DFT results

The vacancy–antimony complex (V_{Ge}–Sb_{Ge}) in Ge (germanium) (at the measured lattice, charge 0, spin 1/2, about Cs symmetry, nucleus: Sb with 3 Ge at 2.64 to 2.66 Å, part of the defect, 3.56 Å from the atom with the most spin) was studied in r2SCAN on HSE06 geometries (remark: the isotropic part lacks core polarization; in a test radical the isotropic part was over 25% off the all-electron value), where its ¹²¹Sb Fermi contact hyperfine constant equals 388 MHz and its axial component (A∥ − A_iso)/2 of the antimony-121 hyperfine tensor equals -15.2 MHz.

Within PBEsol on HSE06 geometries, the antimony–gold complex (Sb_{Si}–Au_{Si}) in Si (silicon) (charge 0, spin 1, about C3v symmetry, nucleus: Sb with 3 Si at 2.52 to 2.53 Å and 1 Au at 2.62 Å, part of the defect, 2.62 Å from the atom with the most spin) (remark: the ground state is unsure; rough, as it's sensitive to the k-mesh; the isotropic part lacks core polarization; in a test radical the isotropic part was over 25% off the all-electron value) is found to have a ¹²¹Sb Fermi contact hyperfine constant of -57.2 MHz and an axial component (A∥ − A_iso)/2 of the antimony-121 hyperfine tensor of -1.92 MHz.

Within hybrid DFT (HSE06), Sb on Y's site in cubic Y2O3 [Ia-3] (charge -3, spin 1/2, on the Y site with 6 O at a mean 2.28 Å, about C2 symmetry, nucleus: Sb with 2 O at 2.15 to 2.16 Å, part of the defect and with the most spin) (remark: this charge is never the stable one; the isotropic part lacks core polarization) is found to have a ¹²¹Sb Fermi contact hyperfine constant of -436 MHz and an axial component (A∥ − A_iso)/2 of the antimony-121 hyperfine tensor of 408 MHz.